Calculated properties

| Formula | Symmetry | Case | Theory | Remark | Migration barrier for diffusion along [001] (without zero-point energy) [eV] | Migration barrier for diffusion along [001] (with zero-point energy) [eV] |
|---|---|---|---|---|---|---|
| vanadium nitride VN | P-6m2 | Cl_i diffusion, stable configuration: substitutional Cl on the N sublattice plus the ejected N atom | r²SCAN | not checked against measurements; the lowest interstitial has a host atom off its site, which may take a high barrier to reach; in the undisturbed crystal it would dissolve less, bind to vacancies much more strongly and perhaps move faster; the small cell strains the interstitial, raising its energy; the small cell strains the saddle, raising its energy; a lower path may have been missed | 5.07 | 5.07 |
| ruthenium oxide RuO2 | P42/mnm | C_i diffusion | r²SCAN | not checked against measurements; run without spin, though r2SCAN would give the crystal moments; one hop wasn't confirmed by a DFT saddle, so a barrier may be higher | 1.03 | 1.00 |